Sn2Bi10Se9O12 in Amm2, middle pair by mBEEF (remark: doubtful: it includes the strain energy of another functional's geometry) => E_int of the pair (< 0 for attraction) -0.093 eV
Si6Ge5S in Cm, close pair by DFT (PBEsol) (remark: doubtful) => E_int of the pair (< 0 for attraction) -1.017 eV
Pt8Sn7Zr in C2/m, near pair by hybrid DFT (HSE06) (remark: doubtful: it includes the strain energy of another functional's geometry) => E_int of the pair (< 0 for attraction) -0.006 eV
Ge4Pd7PtSi4 in Cm, near pair by r2SCAN+D3(BJ) (remark: doubtful: it includes the strain energy of another functional's geometry) => E_int of the pair (< 0 for attraction) -0.066 eV